First-principles data

r²SCAN predicts that La6NbO12 (R-3) has a mean on-site interatomic force constant (IFC) for La of 146 N/m, a mean on-site interatomic force constant (IFC) for Nb of 273 N/m and a mean on-site interatomic force constant (IFC) for O of 117 N/m.